Simulation summary

We ran r2SCAN on NbCu<sub>3</sub>Al (space group Cmcm, No. 63) (uniaxial strain ∥ [001]: -0.75%) and found that its first-shell Nb bond distance (max.) is 3.282 Å and its avg. transverse strain ε<sub>T</sub> is 0.323 %.
We ran r2SCAN on Hf<sub>3</sub>NbO<sub>8</sub> (space group Cmmm, No. 65) (uniaxial strain ∥ [001]: +1%) and found that its first-shell Nb bond distance (max.) is 2.176 Å and its avg. transverse strain ε<sub>T</sub> is -0.369 %.
When NbW (space group Amm2) is calculated with r2SCAN, the first-shell Nb bond distance (max.) is 3.292 Å.
We ran r2SCAN on Hf<sub>3</sub>Nb<sub>3</sub>Pt<sub>2</sub> (space group Pmm2, No. 25) (uniaxial strain ∥ [010]: -3%) and found that its first-shell Nb bond distance (max.) is 3.240 Å and its avg. transverse strain ε<sub>T</sub> is 0.623 %.